Simulation summary

- RhNiCoNb in Pmmm: r²SCAN magnetization M 0.21 μ_B/atom
- Hf<sub>2</sub>As in Pnma: r²SCAN N_5d(E<sub>F</sub>) of Hf in states/(eV·Hf atom) 0.66, N_4s(E<sub>F</sub>) of As in states/(eV·As atom) 0.009, N_4p(E<sub>F</sub>) of As in states/(eV·As atom) 0.065
- InCo<sub>2</sub>Nd in Pmma: r²SCAN nearest-neighbour spacing d(Co–Co) 2.45 Å, d<sub>NN</sub>(Nd–Co) 2.78 Å, d<sub>NN</sub>(Co–In) 2.81 Å
- CuV6O15 in P1: r2SCAN+U modulus of rigidity (G) 34.5 GPa, elastic modulus 87.3 GPa, Poisson's ratio ν 0.26, ρ 3.80 g/cc, B 38.7 GPa, universal anisotropic index 4.1
- Y<sub>3</sub>Ge<sub>2</sub> in P4/mbm: r²SCAN mean Bader charge on yttrium atoms 1.28 e, mean Bader charge on germanium atoms -1.91 e
- BaYPd8B2 in P6/mmm: r²SCAN absorption cross section per unit volume of a small sphere in water from 400 to 700 nm 18 μm²/μm³, absorption cross section per unit volume of a small sphere in water from 700 to 1350 nm 5.7 μm²/μm³
- K3La2NdO6 in C2/m: r²SCAN electron band mass 0.80 mₑ
- RhFe<sub>3</sub>As<sub>8</sub> in P2/m: r²SCAN magnetization M 0.03 μ_B/atom